Simulation summary

Within r2SCAN meta-GGA, CuMgH3 in Ama2 is found to have a r2SCAN band gap without spin-orbit coupling of 1.49 eV.

C34H28N4 in C2/m was studied in r2SCAN meta-GGA, where its r2SCAN band gap without spin-orbit coupling equals 1.02 eV.

MoPdSr2O6 in C2/m was studied in r2SCAN meta-GGA, where its r2SCAN band gap without spin-orbit coupling equals 1.19 eV.

C14H11NO2 in P-1 was studied in r2SCAN meta-GGA, where its r2SCAN band gap without spin-orbit coupling equals 2.30 eV.

Ba3PdBi2 in Pnma was studied in r2SCAN meta-GGA, where its r2SCAN band gap without spin-orbit coupling equals 0.41 eV.

Within r2SCAN meta-GGA, TiRb2Br2Cl4 in I4/mmm is found to have a r2SCAN band gap without spin-orbit coupling of 1.99 eV.

Within r2SCAN meta-GGA, Al2PbCl8 in C2/c is found to have a r2SCAN band gap without spin-orbit coupling of 4.64 eV.

C3H3NOS2 in P21/c was studied in r2SCAN meta-GGA, where its r2SCAN band gap without spin-orbit coupling equals 2.69 eV.